rev-vdW-DF2//r2SCAN+rVV10 run on clean Si(001)-(2×1), reaction H2O(g) → OH* + H* (dissociative adsorption; OH goes to the Si atom and H to the Ge atom) at neighbouring atoms of two dimers in one row (bare Si and bare Ge), surface supercell of 2.36 nm² (remark: r2SCAN+rVV10 missed its lab check on barriers; the adsorbed state is at another site; the path was followed in a higher electronic state) finished: activation energy from the adsorbed state = 0.49 eV